Calculated properties

- B2 CoAl: LDA density of states within about 0.4 eV of the Fermi level 0.411 states/eV per atom, shear modulus (Hill average) 129.9 GPa, Young's modulus (Hill average) 322.4 GPa, elastic constant C11 332.8 GPa, elastic constant C12 145.1 GPa, elastic constant C44 161.4 GPa [observed: Young's modulus = 294 GPa (B2)]